Calculated properties

| compound | space group | theory | remark | highest optical phonon frequency at Γ [cm⁻¹] |
|---|---|---|---|---|
| Al<sub>7</sub>Ru | P-1 | PET-OMAD-S (machine-learned potential) | without LO-TO splitting | 385 |